DFT results

r2SCAN predicts that MgZn₂CdS₂Se₂ (Pm, monoclinic) has a volume of 23.3 Å³ per atom. HSE06 gives AgIn₂NiBiSb (C2, monoclinic) (remark: without LO-TO splitting) an ω_max(Γ) of 155 cm⁻¹. r²SCAN+rVV10 predicts that Ca2Zr2PbGeO10 (P1) (remark: doubtful: it includes the strain energy of another functional's geometry) has a mixing energy relative to CaZrGeO₅ and CaZrPbO₅ in the P1̄ structure of 18.94 meV/atom. r2SCAN gives Li₂YO₆I (R3̄, rhombohedral) (at 8 GPa) a volume of 10.9 Å³ per atom. HSE06 predicts that Cu₂SnSiAs₄ (I4̄2m, tetragonal) has an electronic DOS in a window of about ±0.4 eV centered on the Fermi energy of 0.275 states/eV per atom. PBEsol predicts that Al3BP3Sb (P3m1) (at 4 GPa) has an electronic DOS in a window of about ±0.2 eV centered on the Fermi energy of 0.157 states/eV per atom. HSE06 predicts that ZrWSe₄ (P2/m, monoclinic) (remark: doubtful: it includes the strain energy of another functional's geometry) has a formation energy of -0.80 eV/atom. PBEsol gives Sr₂Ag₆AlGa₃ (P6̄m2, hexagonal) a formation energy of -0.27 eV/atom. MACE-MPA-0 (machine-learned potential) gives WPtCd (P4/nmm, tetragonal) (under biaxial strain of +3% in the (001) plane, other dimensions fixed) (remark: without LO-TO splitting) an ω_max(Γ) of 135 cm⁻¹. HISS predicts that La₆Al₂O (Fm3̄m, cubic) (remark: without LO-TO splitting) has an ω_max(Γ) of 307 cm⁻¹. SCAN0 gives NaCuHgSnSe₄ (I4̄, tetragonal) (-1.2% (110) biaxial strain) a calculated band gap of 1.54 eV. MS2 gives Y₂ZnGa (P4/mmm, tetragonal) an electronic DOS in a window of about ±0.2 eV centered on the Fermi energy of 0.640 states/eV per atom and a ⟨v_F⟩ of 3.651 10⁵ m/s. DD-r²SCANH gives ZnAlBO₄ (I4̄, tetragonal) (+0.8% (001) biaxial strain) a calculated minimum vertical band gap of 8.231 eV. PBEsol gives AuAs (P3̄m1, trigonal) an out-of-plane (c-axis) ρλ product of 18.41 10⁻¹⁶ Ω m². PBEsol predicts that InAl₃P₂Sb₂ (P3m1, trigonal) (remark: doubtful: the gap is so narrow that the bands may be inverted) has a conduction-band effective mass of 0.21 mₑ. HSE06 predicts that InGa₂AlN₂As₂ (Pm, monoclinic) has a calculated band gap of 0.00 eV.